First-principles data

We ran transition-state theory on optB88-vdW//r2SCAN+rVV10 on the reaction O-H* + HfCp2Cl2 → O-Hf(C5H5)2Cl* + HCl (HfCp2Cl2 = dichlorobis(cyclopentadienyl)hafnium) on β-Si3N4(0001) with 6.0 OH and 6.0 NH per nm² (1.50 nm² cell, gas at 10 Pa) (remark: not checked against measurements; the slab has a lower form) and found that its Ea for desorption of the gaseous product (Arrhenius, 250 °C) is 0.31 eV and its lg(k_des/s⁻¹) for gaseous product desorption, T = 250 °C is 12.1.

We ran transition-state theory on optB88-vdW//r2SCAN+rVV10 on the reaction OH* + nPrCOOH → C4H7O2* + H2O (nPrCOOH = butanoic acid) on amorphous SiO2 surface bearing 4.1 OH groups per nm² (1.45 nm² surface unit cell, gas-phase pressure of 10 Pa) (remark: not checked against measurements; one patch of a glass that a learned potential made; the slab has a lower form) and found that its Ea for desorption of the gaseous product (Arrhenius, 250 °C) is 0.57 eV and its lg(k_des/s⁻¹) for gaseous product desorption, T = 250 °C is 10.1.